Calculations on randomly placed Si atoms on Cu sites in Cu (Fm-3m) (12.0 per 100 lattice sites) with LDA on PBEsol geometries yield a density of states at the Fermi level of 0.30 states/(eV atom).
Calculations on gaseous ZnCl2⁺ (doublet, cation of: zinc dichloride) with ωB97X-D3(BJ) yield a Zn Hirshfeld charge of 0.73 e, a minimum Hirshfeld atomic charge q(Cl) of -0.11 e, a most positive stockholder (Hirshfeld) charge of any Cl atom of 0.39 e, a net Hirshfeld spin population at the Zn site of 0.02, a lowest Hirshfeld atomic spin density among the Cl atoms of 0.04 and a maximum Hirshfeld spin population ρ_s(Cl) of 0.94.
Calculations on the reaction [C2H5O]* + Ru(tmm)(CO)3 → [C2H5O]Ru(tmm)(CO)2* + CO (Ru(tmm)(CO)3 = tricarbonyl(trimethylenemethane)ruthenium) at a full inhibitor layer of ethanol (bound by EtOH + OH* → C2H5O* + H2O; 4.1 per nm²) on a-TiO2 with an OH site density of 4.1 sites/nm² (in-plane cell area 1.46 nm²) with r2SCAN+rVV10 (remark: not checked against measurements; one patch of a glass that a learned potential made; the separated products may be too high) yield a net reaction energy with reactants and products at infinite separation of 0.81 eV.
With PBEsol, we obtain for polar o-ZrO2 co-doped with cation-site La (6.25%) and anion-site F (3.12%) (fully relaxed, one Zr30La2O62F2 special quasirandom structure (SQS), single-domain, x_1 along the long axis and x_3 along P, with P referenced to fluorite) (remark: not checked against measurements) a piezoelectric charge constant d33 of -2.8 pm/V, a piezoelectric charge constant d31 of -3.0 pm/V, a piezoelectric charge constant d32 of -2.2 pm/V, a piezoelectric charge constant d15 of -3.5 pm/V, a piezoelectric charge constant d24 of 11.1 pm/V and a clamped-film piezoelectric coefficient d33,f along c of -4.50 pm/V.